C₂Ti₃V [#194] by PBEsol (remark: doubtful: the cells may differ in a second way, such as a distortion that only some of them made, so their differences needn't come from the stated change) -> density of electronic states g(E) within roughly 0.4 eV on either side of the Fermi level 0.730 states/eV per atom